DFT results

We ran PBEsol on Ag₂HgGeTeSSe₂ (P1, #1) and found that its E_mix (ref. Ag₂HgGeS₂Se₂ and Ag₂HgGeTe₂Se₂, both C2) is 7.481 meV/atom.
When Ag₄Hg₂Ge₂TeS₃Se₄ (P1, #1) is calculated with PBEsol, the E_mix (ref. Ag₂HgGeS₂Se₂ and Ag₂HgGeTe₂Se₂, both C2) is 10.06 meV/atom.